Calculated properties

ThCoSn in P-62m was studied in r2SCAN, where its shortest Co–Sn distance equals 2.72 Å and its shortest Th–Co distance equals 3.00 Å.